First-principles data

crystal	symmetry	case	theory	remark	result
Al3Sc	Pm-3m	interstitial B adjacent to the Sc vacancy	PBEsol + defect scattering theory	not checked against measurements	residual resistivity increase per at.% of defects, dilute limit 20.8 μΩ cm per at.%
β-Si3N4(0001) with 6.0 F and 6.0 NH per nm²	-	band of the N-H stretch of weakly hydrogen-bonded NH bonded to two Si (9 modes per cell), 1.5 nm² per periodic cell	rev-vdW-DF2	not checked against measurements	infrared intensity per cell for polarization perpendicular to the surface 140 km/mol
SiH2N(CH3)2* dissociation into N(CH3)2* and SiH2* on the Si/Ti-terminated Ti5Si3(0001) surface	-	-	harmonic transition-state theory on RPBE//rev-vdW-DF2	the program warned about an electronic state	log10(k_1/s⁻¹), forward step, T = 200 °C 1.0; log10(k_1/s⁻¹), forward step, T = 300 °C 3.2; log10(k_1/s⁻¹), forward step, T = 400 °C 4.8; log10 of the reverse rate coefficient in s⁻¹ per surface site at 300 °C, for unit coverages of the reacting species 6.5
m-ZrO2	-	Sc on the Zr site adjacent to Ti on the Zr site, charge 0, spin 1/2, about C1 symmetry, nucleus: Zr with 7 O at 2.04 to 2.26 Å, 2.18 Å from the atom with the most spin	HSE06	a lower, rearranged state exists; the isotropic part lacks core polarization	anisotropic component (A∥ − A_iso)/2 of the ⁹¹Zr hyperfine tensor 0.45 MHz
reaction Ir(CH2CHCHCH2)(Cp)* → Ir(Cp)* + CH2CHCHCH2* on Ir(111) precovered with 7.4 O per nm²	-	slab cell with a surface area of 1.61 nm²	r2SCAN+rVV10//rev-vdW-DF2	the same calculation in rev-vdW-DF2 missed its lab check on clean surfaces' barriers; DFT didn't follow the whole path	activation energy from the adsorbed reactant 1.04 eV; E_TS relative to the gas-phase reactant -0.44 eV
α-SnO	P4/nmm	Y on the Sn site, defect charge of +1	r2SCAN	-	q_Bader(O) averaged over 4 atoms 2.2 Å from the defect center -1.35 e; q_Bader(Sn) averaged over 4 atoms 3.5 Å from the defect center 1.32 e; q_Bader(Sn) averaged over 4 atoms 3.8 Å from the defect center 1.29 e; q_Bader(Sn) averaged over 3 atoms 3.9 Å from the defect center 1.32 e
sapphire (Al2O3)	-	C on the O site adjacent to Y on the Al site, charge -1, spin 1/2, about C1 symmetry, nucleus: Al with 5 O at 1.88 to 2.07 Å and 1 C at 1.89 Å, 1.89 Å from the atom with the most spin	r2SCAN on HSE06 geometries	the isotropic part lacks core polarization	²⁷Al isotropic hyperfine coupling constant -46.7 MHz; axial part b of the aluminum-27 hyperfine interaction (A∥ = A_iso + 2b) 1.20 MHz
interstitial O near the interface of amorphous HfO2 on monolayer MoS2	-	3.7 Å into the amorphous HfO2 from interface 2, bonded to 1 Hf + 1 O at charge +1, bonded to 3 Hf at charge -2, Fermi level at the VBM of monolayer MoS2, against O2 molecules	HSE06+D3(BJ)	one site in one model; the defect moves or rebonds away from this site; not checked against measurements	formation energy for a defect charge of 0 0.65 eV
hydroxylated bixbyite In2O3(111), with 3.4 bridging OH per nm²	-	C atom (in C2H3O2; bonded to 3 H and C) of the adsorbed product of the step OH* + AcOH → OAc* + H2O, coverage 0.56 per nm²	r2SCAN ΔSCF on r2SCAN+rVV10 geometries	not checked against measurements; the product may have lower forms	chemical shift ΔE_b of the carbon 1s binding energy relative to carbon bonded to 3 hydrogen atoms and to carbon in AcOH vapour -1.72 eV; initial-state contribution to the C 1s core-level shift relative to C bonded to 3 H and C in gas-phase AcOH -0.58 eV; C 1s BE shift due to final-state effects (ref. C bound to 3 H and C in AcOH vapour) -1.14 eV
amorphous mixed oxide of indium, gallium and zinc in the atomic proportions 2:1:3	-	In atom (bonded to 6 O at 2.10 to 2.30 Å), quenched structure 5, no defects	r2SCAN	such values missed their lab check, which had only other elements; a learned potential made the glass	¹¹⁵In NMR quadrupolar coupling parameter C_Q -183 MHz; electric field gradient asymmetry parameter 0.72
GaSb	F-43m	sheared along [001] on (110), cell otherwise free to relax	r2SCAN	on a k-mesh that may miss the band edges	calculated E_g at 0% strain in shear 0.38 eV; calculated E_g at 1.4% strain in shear 0.33 eV; calculated E_g at 3.5% strain in shear 0.25 eV; calculated E_g at 7% strain in shear 0.00 eV; calculated E_g at 10.5% strain in shear 0.00 eV; calculated E_g at 14% strain in shear 0.00 eV
amorphous mixed oxide of indium, gallium and zinc in the atomic proportions 3:2:1	-	O vacancy with one H 3.3 Å away (charge 0; as H on metal; the missing O was bonded to 1 Ga and 3 Zn; the metals nearest to the vacant site are Ga at 1.7 Å, In at 1.9 Å, Zn at 2.2 Å, Ga at 3.3 Å and In at 3.8 Å)	HSE06	not checked against measurements; a learned potential made the glass	ΔE vs. the mean of the q+1 and q−1 charge states (state q never stable if ΔE > 0) 1.12 eV
cleavage of SiHCl3* into SiHCl2* + Cl* on a CoSi2(111) slab terminated by Si and pre-covered by 3.4 acac per nm²	-	1.49 nm² cell, acac: acetylacetonate	rev-vdW-DF2	this method missed its lab check on clean surfaces' barriers; the layer has a lower arrangement that the search missed; the barrier may be too high, as the path starts above the reactants' lowest state; counts from the reactant's rearranged layer; the top may be too high, as its layer is in a higher form than the reactant's; the barrier may be too low, as DFT didn't follow the whole path	E_TS relative to the gas-phase reactant 1.57 eV
the reaction SiH3CH3* → CH3* + SiH3* on Si-terminated NiSi2(111) precovered with 15.6 Si per nm²	-	1.15 nm² cell	RPBE//rev-vdW-DF2	the reactant is unbound in this method, so this means little	activation energy from the adsorbed reactant 2.06 eV
a-In-Zn-O (cation ratio In:Zn = 1:3)	-	O atom (bonded to 2 In and 2 Zn; 3.65 Å from the defect) at an O vacancy with one H 3.4 Å away (charge -1; as H on metal; the missing O was bonded to 4 Zn; the metals nearest to the vacant site are In at 1.8 Å, Zn at 1.9 Å, Zn at 1.9 Å, Zn at 2.7 Å and Zn at 3.1 Å)	r2SCAN	such values missed their lab check; a learned potential made the glass; it may ionize in a larger cell; metals trap two of the electrons, and in HSE06 such forms are almost never as stable as charge +1; the sign means little, as η is near 1	¹⁷O quadrupole coupling C_Q (eQV_zz/h) 1.67 MHz; electric field gradient asymmetry parameter 0.97
amorphous Si2N2O terminated with 1.7 NH2, 3.4 OH and 3.4 NH groups per nm²	-	etch step (*NH)(*O)SiF2 + HF(g) + H2O(g) → (*NH)SiF3 + *OH + H2O(g) (HF breaking the Si-O back bond, with H2O as the proton's relay; once the site has reacted with 1 HF), the Si atom with initial neighbours F 1.58 Å, F 1.60 Å, O 1.62 Å, N 1.68 Å, cleaving its 1.62 Å bond, 1.18 nm² slab cell	rev-vdW-DF2//r2SCAN+rVV10	r2SCAN+rVV10 missed its lab check on barriers; a higher saddle may lie on the way; a lower path may exist; its edge-sharing tetrahedra may be unusually reactive; one patch of a glass that a learned potential made; one site of one small amorphous model; the saddle covers only a later part of the step; the surface is metastable, as it has a lower form	barrier height ΔE‡ above the adsorbed pre-reaction complex 2.99 eV; energy of the transition state with respect to the infinitely separated reactants 1.35 eV
IrSi	Pnma	Zn on the Si site	optB86b-vdW on r2SCAN geometries	not checked against measurements	dissolution energy of Zn with elemental bulk Zn and Si as reference states 1.60 eV
Mn at the coincidence interface of Cu(111) with two sheets of 2H-MoS2	-	one solute atom per 1.04 nm², matched at 19:12 surface cells, rotated by 6.6°, MoS2 strained by -0.2% and -0.2%	rev-vdW-DF2	the same calculation in r2SCAN missed its lab check; an idealized interface, with no sites tried inside the MoS2; includes a transfer of charge that parted faces wouldn't have	change in Griffith work of interfacial separation per solute atom (Rice-Wang, negative if embrittling), solute on the MoS2 fracture surface 2.54 eV
FeSi-type RuSi	P213	interstitial Mn	HSE06	an unsure finite-size correction; a lower state may be missing; spin-orbit coupling matters here, and is left out; less sure for a partly filled d or f shell; a charge may not be stable; this method missed its lab check	(+2/+1) level relative to the valence band maximum 0.28 eV; (+2/+1) level's depth below the conduction band minimum 0.46 eV; (+1/0) level relative to the valence band maximum 0.31 eV; (+1/0) level's depth below the conduction band minimum 0.43 eV; (0/−1) level relative to the valence band maximum 0.63 eV; (0/−1) level's depth below the conduction band minimum 0.11 eV
(NH2 + H)/GaN(10-10) at full coverage (one NH2 atop each surface Ga, one H atop each surface N)	-	band of the scissor of NH2 bonded to Ga (2 modes per cell) at the reacting site after the step N-H* + HfCl4 → N-HfCl3* + HCl, 1.0 nm² per periodic cell	rev-vdW-DF2	not checked against measurements; the product may have lower forms	infrared intensity per cell for polarization perpendicular to the surface 5.6 km/mol
S-doped GaAlAs2 (P-4m2, 1.4×10²¹ cm⁻³, 6.25% of As sites substituted)	-	atomically ordered alloy, neutral dopants on a regular lattice, r2SCAN cell of the dopant-free crystal, SOC off	r2SCAN	not checked against measurements	Fermi-surface band velocity as a fraction of the undoped band's, corrected for folding by the dopant superlattice 0.95; unfolded spectral weight at the Fermi wave vector k_F 90 %; relative S weight in the band's Fermi-surface states 5.2 %; fraction of the band on the replaced host atom prior to doping, at the Fermi surface 2.5 %
monoclinic HfO2(001) hydroxylated to 7.6 bridged OH groups/nm²	-	Ta atom (in C12H29N3Ta; bonded to 3 N, and to 3 O of the surface) of the adsorbed product of the step O-H* + Ta(NtBu)(NEt2)3 → O-Ta(NtBu)(NEt2)2* + HNEt2, θ = 0.95 nm⁻²	HSE06 ΔSCF on r2SCAN+rVV10 geometries	its lab check passed, but had no case like this; its calibration, in a metal, may not carry over; the product may have lower forms; less sure for a transition metal in a compound	Ta 4f7/2 BE (vs. E_vac of the adsorbate-free surface, one-point calibration to experiment) 29.20 eV
cubic Y2O3	-	Ge on the Y site adjacent to the O vacancy, charge -2, spin 1/2, on the Y site with 6 O at a mean 2.28 Å, about C1 symmetry, nucleus: Ge with 1 O at 1.93 Å and 1 Y at 2.94 Å, part of the defect and with the most spin	HSE06	-	⁷³Ge quadrupolar coupling constant 105 MHz; asymmetry parameter η 0.60; Voronoi atomic spin population ρ 0.623 electrons; s-orbital spin population in the atom's PAW sphere 0.036 electrons; spin-up minus spin-down p occupation in the atom's PAW sphere 0.290 electrons
antiferrodistortive SrTiO3	-	Co on the Ti site, total magnetic moment 2 μB for q = +1 and 1 μB for q = 0	HSE06	the same atoms are lower as another defect; the spin is unsure; depends on the cell's size; may include a distortion of the host itself	configuration coordinate displacement ΔQ for the +1/0 transition 2.16 amu^½ Å; maximum atomic displacement between charge states +1 and 0 0.16 Å